At the DFT-HSE06 level, V2NbWC3 (#8) shows a calculated bandgap energy of 0.0 eV.
At the DFT-PBEsol level, the (001) surface of Pd5S2 (#15) (8.0 Å thick layer) shows a work function Φ of 5.2 eV.
According to PET-OMat-S (machine-learned potential), a tin substitutional on platinum (Sn_Pt) in L10 PtCo (#123) (on 1 of 16 sublattice sites) has a substitutional energy of 0.3 eV.
At the r2SCAN+D3(BJ) level, a neutral vacancy on the platinum sublattice (V_Pt) (site 2 of 3) in Pt3ZrS2Se6 (#156) (36-atom supercell, referenced to the pure elements) shows a formation enthalpy of 4.2 eV.